r²SCAN + spin-orbit coupling gives CsPaMoO6 (cesium protactinium molybdenum oxide) (Imma) a valence spin splitting of 0.00 meV, a valence spin splitting coefficient α of 0.00 eV Å, a conduction spin splitting of 0.00 meV and a conduction spin splitting coefficient α of 0.00 eV Å. r²SCAN + spin-orbit coupling gives Nb3SBr7 (P3m1) a valence spin splitting of 3 meV, a conduction spin splitting of 5 meV and a conduction spin splitting coefficient α of 0.06 eV Å. r²SCAN + spin-orbit coupling gives CsNaWS4 (P21/m) a valence spin splitting of 0.00 meV, a valence spin splitting coefficient α of 0.00 eV Å, a conduction spin splitting of 0.00 meV and a conduction spin splitting coefficient α of 0.00 eV Å. r²SCAN + spin-orbit coupling predicts that BaGa2Se4 (Cccm) has a valence spin splitting of 0.00 meV, a valence spin splitting coefficient α of 0.00 eV Å, a conduction spin splitting of 0.00 meV and a conduction spin splitting coefficient α of 0.00 eV Å. r²SCAN + spin-orbit coupling gives Ra2PoSe2 (I4/mmm) a valence spin splitting of 0.00 meV, a valence spin splitting coefficient α of 0.00 eV Å, a conduction spin splitting of 0.00 meV and a conduction spin splitting coefficient α of 0.00 eV Å. r²SCAN + spin-orbit coupling gives Tutton salt Rb2Zn(SO4)2·6H2O a valence spin splitting of 0.00 meV, a valence spin splitting coefficient α of 0.00 eV Å, a conduction spin splitting of 0.00 meV and a conduction spin splitting coefficient α of 0.00 eV Å. r²SCAN + spin-orbit coupling gives Ag3RhCl6 (P21/c) a valence spin splitting of 0.00 meV, a valence spin splitting coefficient α of 0.00 eV Å, a conduction spin splitting of 0.00 meV and a conduction spin splitting coefficient α of 0.00 eV Å. r²SCAN + spin-orbit coupling gives C8H15NO2 (P-1) a valence spin splitting of 0.00 meV, a valence spin splitting coefficient α of 0.00 eV Å, a conduction spin splitting of 0.00 meV and a conduction spin splitting coefficient α of 0.00 eV Å.